Calculated properties

a shorted capacitor of tetragonal (P4mm) BaTiO3 (001) between SrO-ended SrRuO3(001) electrodes, 17 cation planes thick, ending in TiO2, cubic perovskite SrRuO3 strained to fit the film, abrupt single-domain model, with Zr in place of all the outermost cations at its top interface; PBEsol on r²SCAN+rVV10 geometries (remark: not checked against measurements); energy difference between the polarities (polarized up minus down): 0.01 J/m²